DFT results

Al$_3$B$_2$As$_5$ [R3m], (10$\bar{1}$0) biaxial strain, ε = +1.2% | MS0 | calculated band-gap energy: 0.99 eV
MgSc$_2$HfO$_6$ [R$\bar{3}$] | LDA | calculated band-gap energy: 4.57 eV
In$_2$GaN$_3$ [Cmc2$_1$] | r²SCAN | calculated band-gap energy: 0.50 eV
HfSnS$_4$ [P$\bar{3}$m1], (0001) biaxial strain, ε = +0.5% | TASK | calculated band-gap energy: 1.87 eV